Simulation summary

Crystal	Symmetry	Theory	Electron density of states mass [m_e]	Effective density of conduction states at 300 K [per cm³]	Distance to the next conduction band [eV]	Hole mass [m_e]	Hole density of states mass [m_e]	Effective density of valence states at 300 K [per cm³]
C<sub>4</sub>H<sub>15</sub>N<sub>5</sub>O<sub>5</sub>S	P-1, no. 2	r2SCAN+rVV10	10	8e+20	0.00	17	11	9.5e+20